crystal  space group  case  method  remark  average electron effective mass [m0]
monoclinic ordered MoS0.25Se1.75  Pm, monoclinic  +1.2% uniaxial strain along [100]  GFN1-xTB (tight binding)  doubtful: it relaxed to a cell whose proportions differ from the given one's by over 8%  0.99